* Zn6SSe2Te3 (P3m1, trigonal): GGA-PBEsol electron effective mass m* 0.10 m_e
* Ag2ZnSiS2Se2 (C2, monoclinic): TASK electron effective mass m* 0.23 m_e
* SnPbSi2O8 (Cmmm, orthorhombic): GGA-PBEsol electron effective mass m* 0.21 m_e
* BaBi (P-6m2, hexagonal): MVS electron effective mass m* 0.11 m_e
* Al2GeTe (I-42d): HSE (remark: doubtful) electron effective mass m* 0.33 m_e
* NaGaSi (P63/mmc, hexagonal): DFT-LDA (remark: doubtful: the gap is so narrow that the bands may be inverted) electron effective mass m* 0.33 m_e
* Sn4Se7S (Cm): r²SCAN (remark: doubtful) electron effective mass m* 0.31 m_e
* ScZn2SbO6 (R3, rhombohedral): PBEsol+U electron effective mass m* 0.32 m_e